DFT results

CoSi₂(111) on top of TlAgTe(001)
functional: r2SCAN+rVV10 with HSE06 band edges
remark: this method failed a lab check: a barrier's change between two metals on one substrate
n-type Schottky barrier height: 0.429 eV
p-type Schottky barrier height: 0.450 eV

PtSi–Si(111) interface
functional: r2SCAN with HSE06 band edges
remark: this method failed a lab check: a barrier's change on adding atoms
n-type Schottky barrier height: 0.648 eV
p-type Schottky barrier height: 0.471 eV
measured: PtSi on Si: Schottky barrier for electrons = 0.87 eV ((100) face, n-type), Schottky barrier for holes = 0.25 eV (p-type, I-V)

AlAs(110) on top of ScN(100)
functional: r2SCAN+rVV10
work of interfacial separation: 0.661 J m⁻²
shortest film–substrate distance: 1.96 angstrom
potential step due to the interface dipole: 1.82 eV

ZnSnAs₂(110) on top of AlInAs₂(100) [zincblende (110)]
functional: r2SCAN+rVV10
work of interfacial separation: 1.70 J m⁻²
shortest film–substrate distance: 2.43 angstrom
potential step due to the interface dipole: -0.00154 eV

MoSe₂(0001) on top of MgTe(101̄0)
functional: r2SCAN+rVV10
work of interfacial separation: 0.218 J m⁻²
shortest film–substrate distance: 3.13 angstrom
potential step due to the interface dipole: -0.499 eV

I4/mmm Gd2BiO2(001) on P-3m1 ZrSe2(0001)
functional: r2SCAN+rVV10 with HSE06 band edges
remark: this method failed a lab check: a barrier's change between two metals on one substrate; 4f levels left out
n-type Schottky barrier height: 0.122 eV
p-type Schottky barrier height: 0.723 eV

ErMg(110) on top of CeO₂(110)
functional: r2SCAN+rVV10
shortest film–substrate distance: 2.10 angstrom
potential step due to the interface dipole: 0.450 eV

TbHg(110) on top of C-type Pr₂O₃(110)
functional: r2SCAN+rVV10 with HSE06 band edges
remark: this method failed a lab check: a barrier's change between two metals on one substrate; 4f levels left out
n-type Schottky barrier height: 0.609 eV
p-type Schottky barrier height: 4.44 eV

C2/m Y2Si2O7(110) on P63/mmc LaSeF(10-10)
functional: r2SCAN+rVV10 with HSE06 band edges
valence band offset of Y₂Si₂O₇ with respect to LaSeF: -2.10 eV
conduction band offset of Y₂Si₂O₇ with respect to LaSeF: 2.07 eV

MgBr2 on Mo0.25W0.75Se2
functional: r2SCAN+rVV10 with HSE06 band edges
remark: this method failed a lab check: barrier for holes
valence band offset of Mo₀.₂₅W₀.₇₅Se₂ with respect to MgBr₂: 2.73 eV

Si(110) covered by CaTe(100), coincidence cell 3
functional: r2SCAN+rVV10 with HSE06 band edges
valence band offset of CaTe with respect to Si: -0.831 eV
conduction band offset of CaTe with respect to Si: 0.0774 eV

Fm-3m Pd(111) on Pnma Ni2Si(001)
functional: r2SCAN+rVV10
work of interfacial separation: 4.50 J m⁻²
shortest film–substrate distance: 2.28 angstrom
contact potential difference: 0.281 eV

Al(100) on top of MnS(100)
functional: r2SCAN+rVV10
shortest film–substrate distance: 2.59 angstrom
potential step due to the interface dipole: 0.408 eV

Im-3m Ta(100) on Pmn21 AgCd2GaS4(100)
functional: r2SCAN+rVV10 with HSE06 band edges
remark: this method failed a lab check: a barrier's change between two metals on one substrate
n-type Schottky barrier height: 0.518 eV
p-type Schottky barrier height: 1.71 eV

GdNbO₄(010) covered by Bi₂Te₂S(0001)
functional: r2SCAN+rVV10 with HSE06 band edges
remark: 4f levels left out
valence band offset of Bi₂Te₂S with respect to GdNbO₄: 2.77 eV
conduction band offset of Bi₂Te₂S with respect to GdNbO₄: -2.18 eV

Zn(0001) bonded to SrHfO₃(001)
functional: r2SCAN+rVV10 with HSE06 band edges
n-type Schottky barrier height: 1.94 eV

BaSnO₃(110) covered by RbNdS₂(101̄4)
functional: r2SCAN+rVV10 with HSE06 band edges
remark: 4f levels left out
valence band offset of RbNdS₂ with respect to BaSnO₃: 2.16 eV
conduction band offset of RbNdS₂ with respect to BaSnO₃: 2.65 eV

GaSb/AlPSb (93.75% Sb) (substrate: GaSb(001))
functional: HSE06 with spin–orbit coupling
conduction band offset of AlP₀.₀₆₂₅Sb₀.₉₃₇₅ with respect to GaSb: 0.401 eV
valence band offset of GaSb with respect to AlP₀.₀₆₂₅Sb₀.₉₃₇₅: 0.501 eV
calculated Eg(GaSb): 0.589 eV
calculated Eg(AlP₀.₀₆₂₅Sb₀.₉₃₇₅): 1.49 eV

Cc Cu2SnS3(010) on C2/c Y2SiO5(20-1)
functional: r2SCAN+rVV10 with HSE06 band edges
valence band offset of Cu₂SnS₃ with respect to Y₂SiO₅: 3.55 eV
conduction band offset of Cu₂SnS₃ with respect to Y₂SiO₅: -2.41 eV

P63/mmc PdTe(10-10) on P213 RuSi(110)
functional: r2SCAN+rVV10 with HSE06 band edges
remark: this method failed a lab check: a barrier's change between two metals on one substrate
n-type Schottky barrier height: 0.424 eV
p-type Schottky barrier height: 0.272 eV

Pb–GaSb(110) interface
functional: r2SCAN
interfacial energy per unit area (γ_int): 0.469 J m⁻²

C2/m Gd3BiO3(100) on Pm-3m BaSnO3(110)
functional: r2SCAN+rVV10
work of interfacial separation: 2.14 J m⁻²
shortest film–substrate distance: 2.14 angstrom
potential step due to the interface dipole: -1.15 eV

Cmce Ba5Sb4(001) on P42/mnm GeO2(100)
functional: r2SCAN+rVV10
work of interfacial separation: 0.791 J m⁻²
shortest film–substrate distance: 2.75 angstrom
potential step due to the interface dipole: -2.99 eV

Ba(110) bonded to TaN-ended Ta₂N(101̄1)
functional: r2SCAN+rVV10
work of separation (WoS): 1.71 J m⁻²
work of adhesion (capped at twice the metal surface energy): 0.798 J m⁻²
wetting angle θ: 0 deg
interfacial distance: 2.01 angstrom